First-principles data

With r2SCAN+rVV10, we obtain for a surface Mo atom (bonded to 2 H and 10 Mo, and to 2 C of the adsorbate; level with the adsorbate-free surface's top heavy atom) beside reacted SiH3(NEt2) (split into C4H11NSi (on Mo) and 2 × H (on Mo)) on bare Mo(110) (coverage 0.89 per nm²) (remark: other products may be lower) a d(Mo–H) of 2.14 Å, a shortest Mo–Mo bond length of 2.66 Å, a longest Mo–Mo bond length of 3.18 Å, a shortest surface–adsorbate Mo–C distance of 2.49 Å and a longest Mo–C bond length to the adsorbate of 2.58 Å.